PBEsol on HSE06 geometries gives the point defect Cr_Al in AlN (charge -2, spin 5/2, about C3v symmetry, nucleus: Al with 4 N at 1.87 to 1.90 Å, 5.3 Å from the atom with the most spin, mean of 6 alike) (remark: the isotropic part lacks core polarization) an isotropic ²⁷Al hyperfine coupling a of 1.94 MHz and an axial ²⁷Al hyperfine coupling b (A∥ = a + 2b) of 0.17 MHz.
r2SCAN on HSE06 geometries predicts that the N_O–Hᵢ center in theta-Al₂O₃ (charge -1, spin 1/2, on the O site with 3 Al at a mean 1.83 Å, about Cs symmetry, nucleus: Al with 4 O at 1.78 to 1.84 Å, 2.18 Å from the atom with the most spin, mean of 2 alike) (remark: this charge is never the stable one; the isotropic part lacks core polarization) has an isotropic ²⁷Al hyperfine coupling a of 239 MHz and an axial ²⁷Al hyperfine coupling b (A∥ = a + 2b) of 18.3 MHz.